Simulation summary

compound	space group	system	measured	theory	remark	result
O₄PTlV	No. 15	-	-	PBE+U	-	largest spin moment on one atom 2.700 μB
PdTe₆V₂	No. 12	-	-	rev-vdW-DF2	-	volume 24.5 Å³ per atom
Ni₂U	No. 63	-	-	SevenNet-0 (machine-learned potential)	without LO-TO splitting	highest zone-center phonon frequency 240 cm⁻¹
C₃Se₈	No. 2	pressure: 2 GPa	-	HSE06+D3(BJ)	-	calculated smallest direct gap 1.961 eV
HfMoTe₆V	No. 156	-	-	MS-PBEl	doubtful: it includes the strain energy of another functional's geometry	formation energy -0.38 eV per atom
CuMoO₄	No. 13	-	-	r2SCAN meta-GGA	doubtful: the gap is so narrow that the bands may be crossed or inverted	calculated band gap 0.08 eV
Ni7Pd2	P-62m	-	-	MACE-MPA-0 (machine-learned potential)	-	elastic constant C44 23.14 GPa; Poisson's ratio (Hill average) 0.403; longitudinal speed of sound in a polycrystal 4.946 km/s; transverse speed of sound in a polycrystal 1.992 km/s; elastic Debye temperature 292.3 K
ordered GaSbTe₂.₅Se₀.₅	No. 1	-	-	DFT-LDA	doubtful: it includes the strain energy of another functional's geometry	formation energy -0.12 eV per atom
CoPd₂PtSi₅	No. 156	-	-	r2SCAN meta-GGA	-	volume 15.2 Å³ per atom
AuBiPb	No. 70	-	-	MACE-MPA-0 (machine-learned potential)	without LO-TO splitting	highest zone-center phonon frequency 102 cm⁻¹
BeMn3Te4	P-4m2	-	-	DFT (PBEsol)	not the ground state	formation energy 0.04 eV per atom
Co₂InNi₂U	No. 20	-	-	r²SCAN+rVV10	-	calculated band gap 0.00 eV
Co₂Fe₅Ni	No. 35	[100] axis strained uniaxially by +1%	-	EAM (force field)	-	volume 11.5 Å³ per atom
AlCdLiTe₃	No. 8	-	-	DFT (PBEsol)	-	formation energy -0.55 eV per atom
ordered Al₀.₅Ga₁.₅Si₂O₇	No. 1	-	-	DFT (PBEsol)	-	hole mass (harmonic mean over directions) 3.668 m_e
AgBC4N4	P-43m	-1.6% biaxial strain in the (001) plane	-	r2SCAN meta-GGA	-	median energy of the optical transitions 8.194 eV; energy relative to the unstrained cell 0.338 meV/atom; mean in-plane stress, positive in tension -0.138 GPa
Fe₃GeSn₂	No. 191	uud spin arrangement	-	mTASK	doubtful	density of states within about 0.2 eV of the Fermi level 0.532 states/eV per atom
YNi4B	P6/mmm	+0.5% biaxial strain in the (0001) plane	-	DFT (PBEsol)	-	density of states within about 0.4 eV of the Fermi level 0.585 states/eV per atom; energy relative to the unstrained cell 0.510 meV/atom; mean in-plane stress, positive in tension 1.508 GPa
4H-ZnS	P63mc	-	band gap 3.85 eV (4H)	B3PW91	-	calculated band gap 3.58 eV
LaYAgAl	P4mm	-	-	PET-OMat-S (machine-learned potential)	-	formation energy -0.36 eV per atom
AsITe	No. 11	+2.4% biaxial (100) strain at constant perpendicular cell length	-	HLE16	-	calculated band gap 1.23 eV
FeHf₂Si	No. 63	-	-	HSE06 hybrid DFT	doubtful: it relaxed to a cell whose proportions differ from the given one's by over 8%	calculated band gap 0.00 eV
C₂F₆Se	No. 11	pressure: 3 GPa	-	GW (G0W0 from r²SCAN)	-	calculated smallest direct gap 6.246 eV
Zn4In2AsPN8	Pm	-	-	HSE06 hybrid DFT	-	lattice constant a 5.278 Å; lattice constant b 6.471 Å; lattice constant c 5.599 Å; density 6.158 g/cm³; mean distance to the nearest neighbour 1.851 Å; β of the conventional cell 90.13 °